Within r2SCAN+rVV10 on rescaled r2SCAN geometries, He migration by the interstitial mechanism in Mo3Al (space group Pm-3n) (remark: not checked against measurements) is found to have a migration barrier for diffusion in three dimensions (without zero-point energy) of 0.22 eV and a migration barrier for diffusion in three dimensions (with zero-point energy from r2SCAN) of 0.21 eV.